Formula & System & Method & Remark & q for all E$_{F}$ within the Si band gap [e] \\
\hline
a Si dangling bond (backed by three O) with added Cl near the interface of nitrided SiO2 on Si(001) & 5.9 Å into the amorphous SiO2 from interface 1 & HSE06 & one site in one model; shallow levels aren't counted; a lower structure may be missing & 0.00 \\